{"compound": "bare Pd(111)", "system": "C atom (bonded to H and 2 C, and to Pd of the surface; one of 5 alike) of intact adsorbed aniline, coverage 0.95 per nm²", "method": "r2SCAN ΔSCF on r2SCAN+rVV10 geometries", "remark": "its lab check passed, but had no case like this", "C 1s BE (vs. EF, one-point calibration to experiment) [eV]": 284.31}
{"compound": "baddeleyite-type hafnium oxide", "system": "interstitial iron (Fe_i), spin magnetic moments of 3 and 2 μB in charge states +1 and 0, respectively", "method": "HISS", "remark": "one vibration describes it poorly; such values missed their lab check", "Huang–Rhys factor on the q = +1 potential energy surface, starting from the q = 0 structure": 69, "effective harmonic phonon energy of the q = +1 potential energy curve in the +1/0 configuration coordinate diagram [meV]": 17, "effective harmonic phonon energy of the q = 0 potential energy curve in the +1/0 configuration coordinate diagram [meV]": 20}
{"compound": "the reaction Si2H6* → 2 SiH3* on Ni/Si-terminated NiSi(111) precovered with 1.7 CH2CHCH2 per nm²", "system": "1.16 nm² cell", "method": "rev-vdW-DF2", "remark": "the saddle has no imaginary mode on a rigid slab; the surface itself rearranges; an earlier saddle may be higher", "stretched Si–Si distance of the dissociating bond in the transition state [Å]": 3.28, "net QTAIM charge on the adsorbate in the transition state [e]": -0.17, "zero-point vibrational energy correction to the forward reaction barrier [eV]": 0.00}
{"compound": "InGaZnO4", "space_group": "P2/m", "system": "Li on Zn's site next to interstitial F, with its cations ordered, net spin 3 μB at charge +1 and 2 μB at charge 0, in a metastable form at charge 0", "method": "DD-r2SCAN", "remark": "the same atoms are lower as another defect; from an extrapolated curve; such barriers missed their lab check, and real ones can be far lower", "classical barrier to electron trapping by the defect in charge state +1, from configuration-coordinate curves [eV]": 0.49, "nonradiative electron capture barrier in the Marcus approximation, charge state +1 before capture [eV]": 0.75, "classical barrier for hole capture at charge state 0 (configuration-coordinate diagram) [eV]": 0.01, "ΔEb for h⁺ capture (Marcus), initial charge state 0 [eV]": 0.03}
{"compound": "Rh(111)/bcc Ta(110) CSL heterointerface containing Mg", "system": "0.75 nm² of interface per solute atom, supercell with 6:5 surface cells, rotation angle 19.5°, in-plane strains in Ta of -0.4% and -2.4%", "method": "PBEsol", "remark": "not checked against measurements; an idealized interface, with no sites tried inside the Ta", "E_seg at the most favorable segregation site, relative to a substitutional site in bulk Rh (negative if bound) [eV]": -0.17}
{"compound": "bare GaAs(110)", "system": "band of the Ga-N stretch of N bonded to two C and Ga (mixed with the motion of the slab's own bonds; skeletal bend at N bonded to two C and Ga; the lower in wavenumber of 2 such; one mode per cell) at the reacting site after the step SiMe3(NMe2) → SiMe3* + NMe2*, A_cell = 1.4 nm²", "method": "PBEsol", "remark": "the product may have lower forms", "harmonic normal-mode frequency [cm^-1]": 316}
{"compound": "RhCl(PF3)2 on the (211) surface of rhodium precovered with 11.2 boron atoms per nm²", "system": "lateral cell area: 1.78 nm²", "method": "rev-vdW-DF2", "remark": "the surface itself rearranges; a bond is so stretched that an adsorbate may be little more than its pieces; it may split as it lands", "d_max(F-P) within the adsorbate [Å]": 1.59}
{"compound": "single Pd adatom at a triangular-microfacet step edge (B step) on the (111) face of Pt", "method": "r2SCAN+rVV10", "remark": "this method missed its lab check on barriers; the slab's magnetism may be an artefact", "Ea for hopping on the upper terrace [eV]": 0.213, "diffusion barrier for hopping along the lower step edge [eV]": 0.486, "Ea for step descent by hopping (initial state at the upper step edge) [eV]": 0.657, "Ehrlich-Schwoebel (ES) barrier, hopping mechanism, as descent saddle minus terrace saddle [eV]": 0.367, "Ea for step descent by exchange (initial state at the upper step edge) [eV]": 0.822, "Schwoebel barrier for exchange at the step edge (descent saddle less terrace saddle) [eV]": 0.531}
{"compound": "adsorbate-free Co (0001) facet", "system": "N atom (bonded to 2 C and Si; one of 3 alike) of intact adsorbed SiH(NMe2)3, adsorption density 1.19 nm⁻²", "method": "r2SCAN+rVV10", "remark": "at best metastable, as a reacted form is lower", "N-C bond distance [Å]": 1.45, "N-Si bond distance [Å]": 1.70, "height along the surface normal, measured from the adsorbate-free slab's topmost heavy atom [Å]": 3.8}
{"compound": "amorphous In-Ga-Zn-O (In:Ga:Zn = 1:2:1)", "system": "O atom (neighbours Ga at 1.81 Å (which has 4 O), Zn at 1.98 Å (4 O), In at 2.06 Å (5 O)), defect-free, melt-quenched sample 5, broadened by 1 eV, energy scale aligned to the experimental peak of ZnO", "method": "r2SCAN with a full core hole", "remark": "not checked against measurements; a learned potential made the glass", "oxygen K-edge photoabsorption cross section at peak 1 of 3 [Mb]": 0.80, "X-ray absorption cross-section σ at the 2nd of 3 O K-edge peaks [Mb]": 1.16, "absolute height of the 3rd of 3 oxygen K-edge absorption peaks [Mb]": 0.36}
{"compound": "adsorbate-free Ti (0001) facet", "system": "C atom (in C5H14NSi; bonded to 3 H and N) of reacted SiMe3(NMe2) (split into C5H14NSi (on Ti) and H (on Ti)), adsorption density 0.84 nm⁻²", "method": "RPBE ΔSCF on r2SCAN+rVV10 geometries", "remark": "not checked against measurements; other products may be lower", "core-level C 1s binding-energy shift (relative to C bonded to 3 H and N in gaseous SiMe3(NMe2), after adding the adsorbate-free surface's work function) [eV]": -0.93}
{"compound": "EtOH adsorbed on fluorinated monoclinic ZrO2(001), with 7.5 bridging F per nm²", "system": "undissociated, 0.93 molecules/nm²", "method": "r2SCAN+rVV10", "shortest O_ads–Zr_surf bond distance [Å]": 2.27, "H-bond distance (shortest), adsorbate O-H donor, H···O acceptor [Å]": 1.97, "largest-magnitude change in C-O bond length on adsorption (signed) [Å]": 0.027, "largest-magnitude change in O-H bond length on adsorption (signed) [Å]": 0.020, "largest-magnitude change in C-H bond length on adsorption (signed) [Å]": -0.010}
{"compound": "amorphous indium-gallium oxide (1:5 In:Ga)", "system": "O atom (bonded to 3 In and 1 Ga; to 2 In and 1 Ga without the defect; 3.22 Å from the defect) at an O vacancy (charge +2; the missing O was bonded to 1 In and 2 Ga; nearest metals In at 2.3 Å, Ga at 2.5 Å, Ga at 2.9 Å, Ga at 3.1 Å and Ga at 3.3 Å)", "method": "LAK on r2SCAN geometries", "remark": "such values missed their lab check; a learned potential made the glass; includes a lasting rearrangement of the glass", "C_Q(¹⁷O) [MHz]": -3.04}
{"compound": "CHOH* dissociation to HCO* and H* on Mo/Si-terminated t-MoSi2(110)", "method": "harmonic transition-state theory on rev-vdW-DF2", "remark": "this method missed its lab check on barriers", "lg(k_fwd/s⁻¹) at 200 °C": 10.1, "lg(k_fwd/s⁻¹) at 300 °C": 10.6, "lg(k_fwd/s⁻¹) at 400 °C": 10.9, "log10 of the reverse rate constant in s⁻¹ at 300 °C, per site at unit coverages": 0.5}
{"compound": "(111)-oriented copper with 6.1 × 10¹⁴ fluorine atoms/cm² added to its bare surface", "system": "recoil ejection of Cu from the surface, Cu kicked along the outward surface normal with 5.739 eV, bonded by 9 Cu-Cu and 1 Cu-F bonds, 1.44 Å beneath the topmost atom, 0.66 nm² supercell, T = 0 K, single trajectory", "method": "r2SCAN molecular dynamics", "remark": "may be off, as the trajectory didn't conserve energy well", "maximum attractive force on the departing Cu atom [eV/Å]": 2.35, "vertical distance risen by Cu at the point of strongest force [Å]": 0.75, "polar emission angle as the Cu comes clear of the surface [deg]": 7, "kinetic energy of the outgoing copper atom transverse to the surface normal as it comes free [eV]": 0.01, "total kinetic energy of the slab atoms at the moment the Cu comes clear [eV]": 0.30, "maximum displacement magnitude among slab atoms when the Cu recoil has just cleared the surface [Å]": 1.51}
{"compound": "(111) surface of iridium with 25% of its fcc hollows occupied by oxygen in a 2×2 superstructure", "system": "surface Ir atom (bonded to 9 Ir, and to C and Co of the adsorbate; 1.1 Å below the adsorbate-free surface's top heavy atom) beside reacted Co(CO)3(NO) (split into C2CoNO3 (on Ir) and CO (on Ir and O)), adsorption density 0.98 nm⁻²", "method": "PBEsol ΔSCF on r2SCAN+rVV10 geometries", "remark": "its lab check passed, but had no case like this; other products may be lower", "Ir 4f7/2 BE (vs. EF, one-point calibration to experiment) [eV]": 60.64, "Ir 4f7/2 core-level shift with respect to the substrate line [eV]": -0.17}
{"compound": "Ta(110) surface, no adsorbates or surface termination groups", "system": "reaction SiH2Cl* → SiH2* + Cl* (further dissociation; following SiH2Cl2 → SiH2Cl* + Cl*; the grafted Si is bonded to three Ta of the surface), lateral cell area of 1.23 nm²", "method": "r2SCAN+rVV10", "remark": "not checked against measurements", "barrier for the reverse reaction [eV]": 1.75}
{"compound": "gas-phase ion-pair formation e⁻ + SnH(NMe2) → SnH⁻ + NMe2⁺ (rearranged) + e⁻", "method": "PBE0-D3(BJ)//ωB97X-D3(BJ)", "remark": "not checked against measurements", "0 K thermochemical threshold energy [eV]": 7.28}
{"compound": "am-Ga2O3", "system": "O atom (bonded to 3 Ga; 2.73 Å from the defect) at an O vacancy holding one H (charge +1; as H on metal; the missing O was bonded to 3 Ga; nearest metals Ga at 1.6 Å, Ga at 2.8 Å, Ga at 3.0 Å, Ga at 3.1 Å and Ga at 3.3 Å)", "method": "HSE06 on r2SCAN geometries", "remark": "such values missed their lab check; a learned potential made the glass", "C_Q(¹⁷O) [MHz]": 5.14}
{"compound": "a 2-atom Mg cluster on α-cristobalite SiO2(101) with 4.9 single silanols per nm²", "system": "lowest form found, unreacted with the surface", "method": "HSE06+D3(BJ)//r2SCAN+rVV10", "remark": "the same calculation in r2SCAN+rVV10 missed its lab check", "Eb = [n E_adatom/slab − E_cluster/slab − (n − 1) E_slab]/n [eV]": 0.06, "single-atom removal energy, referenced to an isolated adatom on the surface [eV]": 0.12, "cohesive energy per atom of the adsorbed cluster, including its bonding to the surface, vs. free atoms (positive = bound) [eV]": 0.37}
{"compound": "aluminum nitride", "system": "substitutional titanium on the aluminum site neighboring substitutional zirconium on the aluminum site (Ti_Al–Zr_Al), charge 0, spin 1, about Cs symmetry, nucleus: Al with 4 N at 1.86 to 1.89 Å, 5.46 Å from the atom with the most spin, mean of 2 alike", "method": "PBEsol on HSE06 geometries", "remark": "the ground state is unsure; the isotropic part lacks core polarization", "²⁷Al isotropic hyperfine coupling constant [MHz]": 6.56, "b(²⁷Al) = (A∥ − A_iso)/2 [MHz]": 0.47}
{"compound": "clean RuAl(110)", "system": "C atom (in C4H9S; bonded to 2 H and 2 C; one of 2 alike) of reacted BuSH (split into C4H9S (on Ru) and H (on Ru)), adsorption density 1.00 nm⁻²", "method": "PBEsol ΔSCF on r2SCAN+rVV10 geometries", "remark": "not checked against measurements; other products may be lower", "core-level C 1s binding-energy shift (relative to C bonded to 2 H and 2 C in gaseous BuSH, the lower in binding energy of 2 such, after adding the adsorbate-free surface's work function) [eV]": -1.22}
{"compound": "(0001)-oriented β-Si3N4 with surface concentrations of 6.0 × 10¹⁴ OH/cm² and 6.0 × 10¹⁴ NH/cm²", "system": "Cl atom (bonded to Ta; accepting 2 H bonds from O; one of 5 alike) of intact adsorbed TaCl5, adsorption density 0.67 nm⁻²", "method": "PBEsol ΔSCF on r2SCAN+rVV10 geometries", "remark": "its lab check passed, but had no case like this; the surface is metastable, as it has a lower form; a bond of the surface opens", "Cl 2p3/2 BE (vs. E_vac of the adsorbate-free surface, one-point calibration to experiment) [eV]": 204.20}
{"compound": "gaseous Si(vinyl)4", "system": "name: tetravinylsilane", "method": "G0W0@ωB97X-D3(BJ)//ωB97X-D3(BJ)", "remark": "not checked against measurements", "EB of occupied level 11 (numbered from the HOMO, degenerate levels grouped) [eV]": 23.9, "EB of occupied level 12 (numbered from the HOMO, degenerate levels grouped) [eV]": 24.4}